Simulation summary

Q: What does SevenNet-0+D3(BJ) (machine-learned potential) give for M'-YTaO₄?
A: The energy relative to the P21 structure is -87.30 meV/atom.

Task: estimate the PBEsol+D3(BJ) result for AsOF (space group Pnma).
Answer: energy relative to the P21 structure -4.45 meV/atom